DFT (PBEsol) run on AgGeSiP3 [Cm], (010) face, 3.8 Å thick layer finished: electron affinity = 4.43 eV
WC run on Al2GaAsSb2 [Cm], (010) face, 6.4 Å thick layer finished: electron affinity = 4.87 eV
HSE06 hybrid DFT run on SnPbS2, thin film exposing the (10-10) face, slab thickness ca. 8 Å, Miller indices {211} in the underlying cubic lattice, Sr substitution at the outermost Pb positions finished: electron affinity = 2.75 eV
MGGAC run on ordered In0.5Ga0.5S [C2/c], (001) face, 11.9 Å thick layer finished: electron affinity = 3.67 eV
r2SCAN+rVV10 run on BeZn3S4 [I-42m], (100) surface, 5.2 Å film finished: electron affinity = 5.22 eV
r2SCAN meta-GGA run on scandium sesquisulfide [C2/c], (010) face, 5.4 Å thick layer finished: electron affinity = 3.68 eV
HSE06 hybrid DFT run on Ag2CaS2 [P-3m1], (11-20) face, 10.3 Å thick layer finished: electron affinity = 3.36 eV
DFT (PBEsol) run on rhombohedral barium bismuthate, (11-20) face, 9.3 Å thick layer finished: electron affinity = 4.65 eV
HSE06 hybrid DFT run on Al2BP2As [P3m1], (11-20) face, 3.7 Å thick layer finished: electron affinity = 3.70 eV
r2SCAN-L run on Na3BrI2 [I4/mmm], (110) face, 12.6 Å thick layer finished: electron affinity = 1.77 eV
DFT-LDA run on HgZnSeTe [Pmn21], (010) surface, 8.7 Å film finished: electron affinity = 4.09 eV
rev-vdW-DF2 run on BaSiSe3 [C2/m], (001) surface, 5.3 Å film finished: electron affinity = 2.79 eV
HISS run on La2NiTiO6 [R-3], (11-20) surface, 5.6 Å film (remark: not the ground state) finished: electron affinity = 1.67 eV
DFT-LDA run on ZrP2O6F2 [P-3m1], sheet, 1 layer finished: electron affinity = 3.94 eV
HSEsol+SOC run on YLuO4 [Cm], (010) face, 5.4 Å thick layer finished: electron affinity = 1.25 eV
sX-LDA run on LaCN2F [Cmcm], (100) face, 7.7 Å thick layer finished: electron affinity = 1.71 eV
WC run on Al2InAsSb2 [Imm2], (010) face, 6.5 Å thick layer finished: electron affinity = 4.80 eV
DFT-LDA run on magnesium acetylide [P4_2/mnm], (100) face, 15.7 Å thick layer finished: electron affinity = 4.44 eV
r2SCAN meta-GGA run on half-Heusler BiNiHo, (110) face, 4.5 Å thick layer finished: electron affinity = 3.33 eV
BEEF-vdW run on Sr2AsI, thin film exposing the (11-20) face, ~9 Å thick, indexed on the ordered crystal's axes, outermost As replaced by P finished: electron affinity = 2.72 eV
HSE03+SOC run on Cs2NaVO4 [P21/m], (010) surface, 6.1 Å film finished: electron affinity = 0.91 eV
rev-vdW-DF2 run on Li3As [P63/mmc], (0001) surface, 7.8 Å film finished: electron affinity = 2.08 eV
HSE12 run on Nb3TeCl7, neutral Cl vacancy (site 3 of 3) in a sheet, supercell of 33 atoms (remark: doubtful) finished: electron affinity = 4.37 eV
DFT-LDA run on caesium metavanadate [Pbcm], (010) face, 12.1 Å thick layer finished: electron affinity = 3.16 eV